Simulation summary

A lead dopant on an indium site in cubic Pd7In (Fm-3m, #225) (1 in 4) was studied in optB88-vdW, where its DOS within ~0.4 eV of EF equals 1.187 states/eV per atom.

Within rev-vdW-DF2, a tungsten dopant on a hafnium site in tetragonal HfTi2V2N5 (I4/mmm, #139) (1 in 5) (remark: doubtful: the cells may differ in a second way, such as a distortion that only some of them made, so their differences needn't come from the stated change) is found to have a DOS within ~0.4 eV of EF of 0.465 states/eV per atom.

orthorhombic Pt2Ni3GeSi3 (Amm2, #38) was studied in GGA-PBEsol, where its DOS within ~0.4 eV of EF equals 0.372 states/eV per atom.

A neutral Pb vacancy in Ba3ScPb2O9 (P-3m1) (30-atom cell) was studied in HSE (remark: doubtful: the cell, or its vacuum, may be too small for this result), where its DOS within ~0.4 eV of EF equals 0.196 states/eV per atom.

tetragonal Ca2Ag3AlSn4 (P-4m2, #115) was studied in GGA-PBEsol, where its DOS within ~0.4 eV of EF equals 0.222 states/eV per atom.

Hf4Zr2C3N3 (Pmm2) was studied in DFT-LDA, where its DOS within ~0.4 eV of EF equals 0.247 states/eV per atom.

Within GGA-PBEsol, a neutral missing titanium atom in tetragonal ZrTiPd (P4/mmm, #123) (54-atom cell) is found to have a DOS within ~0.4 eV of EF of 0.868 states/eV per atom.

A hafnium dopant on a scandium site in hexagonal ScCu3Ga2 (P6_3/mmc, #194) (1 in 6) was studied in GGA-PBEsol, where its DOS within ~0.4 eV of EF equals 0.366 states/eV per atom.

Neutral titanium on the tin site in tetragonal Zr2TiSn (P4/mmm, #123) (32-atom cell) was studied in r²SCAN+SOC, where its DOS within ~0.4 eV of EF equals 1.135 states/eV per atom.

Within WC, tetragonal Ti2WP2 (P4/mbm, #127) is found to have a DOS within ~0.4 eV of EF of 0.595 states/eV per atom.

Neutral gold on the yttrium site in tetragonal Y2Au3AgGa4 (P-4m2, #115) (30-atom cell) was studied in HSE, where its DOS within ~0.4 eV of EF equals 0.356 states/eV per atom.

Within GGA-PBEsol, neutral iron on the zinc site in cubic TiFe4Zn (F-43m, #216) (24-atom cell) (remark: doubtful) is found to have a DOS within ~0.4 eV of EF of 0.846 states/eV per atom, a spin polarisation near the Fermi level of -4.64 %, a total spin moment per cell of 25.88 Bohr magnetons and a maximum local spin moment of 2.799 Bohr magnetons.

Within HSEsol, Ag3AsO4 (P-43n) is found to have a DOS within ~0.4 eV of EF of 0.004 states/eV per atom.

Within r²SCAN+rVV10, a zirconium dopant on a titanium site in tetragonal TiNbCo5Al (P4/mmm, #123) (1 in 4) is found to have a DOS within ~0.4 eV of EF of 0.431 states/eV per atom, a spin polarisation near the Fermi level of -12.60 %, a total spin moment per cell of 4.054 Bohr magnetons and a maximum local spin moment of 1.213 Bohr magnetons.

Within r²SCAN+D3(BJ)-ATM, orthorhombic Sc5Ga2Si (Fmmm, #69) is found to have a DOS within ~0.4 eV of EF of 0.989 states/eV per atom.

Within r²SCAN, trigonal Hf2CrB6 (P-31m, #162) is found to have a DOS within ~0.4 eV of EF of 0.202 states/eV per atom, a spin polarisation near the Fermi level of 57.18 % and a maximum local spin moment of 2.410 Bohr magnetons.

orthorhombic ZrTa2N4 (Cmcm, #63) was studied in r²SCAN+D3(BJ), where its DOS within ~0.4 eV of EF equals 0.365 states/eV per atom.

orthorhombic Hf2TiNi4Si4 (Immm, #71) was studied in DFT-LDA, where its DOS within ~0.4 eV of EF equals 0.437 states/eV per atom.

triclinic Nb2Ru3Ni3Al4 (P1, #1) was studied in HSE, where its DOS within ~0.4 eV of EF equals 0.336 states/eV per atom.

Within r²SCAN+D3(BJ)-ATM, Sr2WAgO6 (C2/m) is found to have a DOS within ~0.4 eV of EF of 0.218 states/eV per atom.

orthorhombic Sc4AsSe3 (Cmmm, #65) was studied in DFT-LDA, where its DOS within ~0.4 eV of EF equals 0.540 states/eV per atom.

A silver dopant on a copper site in tetragonal MoNiCuAl (P4mm, #99) (25% Ag) was studied in GGA-PBEsol, where its DOS within ~0.4 eV of EF equals 0.576 states/eV per atom.

A neutral missing tungsten atom (site 1 of 3) in monoclinic NbW3S3Se5 (Cm, #8) (24-atom cell) was studied in rMS-RPBEl (remark: doubtful: the cell, or its vacuum, may be too small for this result), where its DOS within ~0.4 eV of EF equals 0.400 states/eV per atom.

Fe (Fm-3m) was studied in HSE (remark: doubtful), where its DOS within ~0.4 eV of EF equals 0.913 states/eV per atom.

Within vdW-DF-cx, Ta4AuSiC2 (P-6m2) is found to have a DOS within ~0.4 eV of EF of 0.425 states/eV per atom.

Within GGA-PBEsol, a neutral missing gold atom in tetragonal AuCu2InS4 (I-42m, #121) (32-atom cell) (remark: doubtful: the average over energy may be far from the value at the Fermi level itself, and can even change the other way) is found to have a DOS within ~0.4 eV of EF of 0.612 states/eV per atom.

AgCu2Al5 (Cm) was studied in SCAN+rVV10, where its DOS within ~0.4 eV of EF equals 0.279 states/eV per atom.

Sc substituting for Cu in CaCu2O3 (Pmmn) (12.5% Sc) was studied in GGA-PBEsol (remark: doubtful: it relaxed to a cell whose proportions differ from the given one's by over 8%), where its DOS within ~0.4 eV of EF equals 0.315 states/eV per atom.

A cobalt dopant on a nickel site in L12 Ni3Sn (1 in 24) was studied in GGA-PBEsol, where its DOS within ~0.4 eV of EF equals 0.893 states/eV per atom, its spin polarisation near the Fermi level equals -9.95 %, its total spin moment per cell equals 1.371 Bohr magnetons and its maximum local spin moment equals 0.653 Bohr magnetons.

Within r²SCAN, a thallium dopant on an aluminum site (7-fold site) in orthorhombic SrZn2Al5 (Immm, #71) (1 in 20) is found to have a DOS within ~0.4 eV of EF of 0.258 states/eV per atom.

Neutral aluminum on the arsenic site (site 2 of 2) in triclinic GaAl2N2As (P1, #1) (24-atom cell) was studied in GGA-PBEsol, where its DOS within ~0.4 eV of EF equals 0.131 states/eV per atom.

Within HSE, a neutral missing hafnium atom in hexagonal HfAuAl (P-6m2, #187) (36-atom cell) (remark: doubtful) is found to have a DOS within ~0.4 eV of EF of 0.430 states/eV per atom.